According to PBEsol, tetragonal Ir2PdSi2 (P4/mbm) has a volume of 13.6 Å³/atom.
According to PBEsol, monoclinic Pb6Sn4S6TeSe3 (Cm) has a formation energy of -0.48 eV/atom.
At the r2SCAN level, orthorhombic Ti4Cu5Ag (Cmmm) shows a density of 7.168 g/cm³, a mean distance to the nearest neighbour of 2.608 Å, a lattice constant a of 4.417 Å, a lattice constant b of 14.66 Å, a lattice constant c of 4.416 Å and a mean distance from Cu to its 14 nearest neighbours of 2.798 Å.
At the r²SCAN+D3(BJ) level, As substituting for Se (next to 1 Mo and 2 Nb) in NbMo3S6Se2 (Pm) (1 in 4) shows a substitution energy of 1.77 eV.
According to r²SCAN+SOC, the (11-20) surface of Nb4SnC2S (P-6m2) (6.5 Å film) (remark: doubtful: it includes the strain energy of another functional's geometry) has a surface energy of 2.08 J/m2.
At the HSE06 level, monoclinic Li2MgZrSe4 (P2/m) shows a mean electron effective mass of 0.42 m_e.
At the r2SCAN level, a slab model of the (110) surface of Au5CuBi4 (about 12 Å thick, with P for the outermost Bi) shows a density of states within about 0.2 eV of the Fermi level of 0.382 states/eV per atom.
At the LDA level, a Pb atom occupying a Sn lattice site (Pb_Sn) (4-fold site) in orthorhombic Ca2Rh4GaSn3 (C222) (1 in 9) (remark: doubtful: it includes the strain energy of another functional's geometry) shows a substitution energy of 1.03 eV.
At the PBEsol level, a Sn atom occupying a Bi lattice site (Sn_Bi) in rhombohedral BiAlF6 (R-3) (1 in 4) shows a net spin moment of the cell of 1 μB and a largest spin moment on one atom of 0.285 μB.
At the HSE06+D3 level, a sheet of MgAu2F8 (C2/m) (2 layers) shows a calculated smallest direct gap of 4.068 eV.
According to HSE06, monoclinic Zr6C5O (C2/m) has a calculated band gap of 0.00 eV.
According to PBEsol, tetragonal Pb2Sn2SSe3 (P4mm) has a formation energy of -0.49 eV/atom.
According to r2SCAN, orthorhombic Cd5Se3Te2 (Imm2) has a formation energy of -0.67 eV/atom.
According to LDA, Ag4Cu4Ti2SeS7 (C2) (close pair) has a calculated widest gap near the Fermi level of 1.137 eV and a calculated gap between filled and empty levels of 1.137 eV.
At the PBEsol level, a slab model of the (001) surface of BaMg2Au (about 13 Å thick (on the ordered crystal's own axes), with Li for the outermost Mg) shows a work function of 2.80 eV.
According to optB88-vdW, an Ag atom occupying a Cu lattice site (Ag_Cu) in monoclinic Ca4Cu (Cc) (1 in 6) (remark: doubtful: it includes the strain energy of another functional's geometry) has a substitution energy of -0.42 eV.
At the r2SCAN level, the (001) surface of CuTa2O6 (P-1) (17.8 Å film) (remark: not the ground state) shows a largest spin moment on one atom of 0.705 μB.
According to HLE16, zinc-blende GaP (F-43m) has a calculated widest gap near the Fermi level of 2.323 eV and a calculated gap between filled and empty levels of 2.323 eV. As measured, GaP (F-43m) has a band gap of 2.3 eV (zincblende, 300 K).
According to r2SCAN, monoclinic Mo2N3 (Cm) (remark: doubtful) has a formation energy of -0.50 eV/atom.
At the PET-OMAD-S (machine-learned potential) level, the (100) facet of α-TiCu4 (8.7 Å film) shows a surface energy of 2.27 J/m2.
According to HSE06, the (010) facet of monoclinic Ag2CdGeSe3Te (Cm) (12.6 Å film) has an ionization energy of 6.12 eV.
At the BEEF-vdW level, an ultrathin sheet of WMoVSe6 (remark: doubtful) shows a calculated widest gap near the Fermi level of 0.483 eV.
According to r2SCAN, a Ru atom occupying a Fe lattice site (Ru_Fe) in tetragonal ScFe4Al8 (I4/mmm) (1 in 8) has a density of states within about 0.4 eV of the Fermi level of 0.450 states/eV per atom, a spin polarisation near the Fermi level of -30.97 %, a net spin moment of the cell of 11.89 μB and a largest spin moment on one atom of 2.028 μB.
At the PET-OMat-S (machine-learned potential) level, tetragonal Nb4C5 (I4/m) shows a formation energy of -0.05 eV/atom.